DFT results

We ran HSE06-D3//r2SCAN+rVV10 on HNMe2 adsorbed on Ge(100)-(2×1), with one OH and one H on each dimer, and every OH on the same side of the row (adsorbed as the whole molecule, 0.78 per square nanometre) (remark: not checked against measurements) and found that its binding energy to the surface (negative if bound) is -0.81 eV.